compound, system, theory, remark, work function of the surface without the monolayer [eV]
uncoated RuO2(110) substrate, "ordered monolayer of the thiol C12H26S (R-SH → RS* + H*, R = dodecyl, H* on a surface anion), 5.1 molecules per nm², 2 per cell", optB88-vdW on rev-vdW-DF2 geometries, not checked against measurements; r2SCAN+rVV10's magnetism here may be an artefact; noisy by about 0.05 eV, 5.75
bare Ir(111), "ordered monolayer of the phosphonic acid C6H7O3P (R-PO(OH)2 → RPO3H* + ½ H2, R = phenyl), 4.49 molecules per nm², 2 per cell", rev-vdW-DF2, not checked against measurements, 5.79
bare Ni(111), "ordered monolayer of the phosphonic acid C8H19O3P (R-PO(OH)2 → RPO3H* + ½ H2, R = octyl), 3.85 molecules per nm², 1 per cell", optB88-vdW on rev-vdW-DF2 geometries, not checked against measurements; noisy by about 0.05 eV, 5.39
clean β-Mo2N(001) slab, "ordered monolayer of the amine C4H11N (R-NH2 → RNH2*, R = butyl), 3.69 molecules per nm², 2 per cell", optB88-vdW on rev-vdW-DF2 geometries, not checked against measurements; r2SCAN+rVV10's magnetism here may be an artefact; noisy by about 0.05 eV, 4.15
uncoated ZrN(100) substrate, "ordered monolayer of the thiol C18H38S (R-SH → RS* + ½ H2, R = octadecyl), 3.18 molecules per nm², 1 per cell", optB88-vdW on rev-vdW-DF2 geometries, not checked against measurements; noisy by about 0.05 eV, 2.71
bare Pt(111), "ordered monolayer of the phosphonic acid C6H6F9O3P (R-PO(OH)2 → RPO3H* + ½ H2, R = 1H,1H,2H,2H-perfluorohexyl), 3 molecules per nm², 1 per cell", optB88-vdW on rev-vdW-DF2 geometries, not checked against measurements; noisy by about 0.05 eV, 6.00
uncoated RuAl(110) substrate, "ordered monolayer of the alcohol C8H18O (R-OH → RO* + ½ H2, R = octyl), 3.99 molecules per nm², 1 per cell", optB88-vdW on rev-vdW-DF2 geometries, not checked against measurements; r2SCAN+rVV10's magnetism here may be an artefact; noisy by about 0.05 eV, 4.91
bare Co(0001), "ordered monolayer of the phosphonic acid C12H24F3O3P (R-PO(OH)2 → RPO3H* + ½ H2, R = 12,12,12-trifluorododecyl), 3.17 molecules per nm², 1 per cell", optB88-vdW on rev-vdW-DF2 geometries, not checked against measurements; noisy by about 0.05 eV, 5.24